DFT results

HISS predicts that O interstitial near the amorphous HfO2/amorphous SiO2 interface (in a-HfO2 1.0 Å from interface 2, nearest neighbours 2 Hf + 1 O when q = +2, 2 Hf + 1 Si when q = -2) (remark: one site in one model; a metastable level in HSE06; the defect moves or rebonds away from this site; the same calculation in HSE06 missed its lab check) has a defect level (0/-1) above EV of a-HfO2 of 3.23 eV.
TASK gives O interstitial near the amorphous HfO2/amorphous Al2O3 interface (0.3 Å deep in a-Al2O3 from interface 2, coordination 2 Al + 1 Hf (q = 0), 2 Al + 1 Hf (q = -2)) (remark: one site in one model; a metastable level in HSE06; the same calculation in HSE06 missed its lab check) a defect level (0/-1) above EV of a-HfO2 of 1.54 eV.